Computed values

Crystal  Space group  Theory  ΔH_f [eV per atom]
Hg4SnS3Te2  R3m  r2SCAN+rVV10  -0.15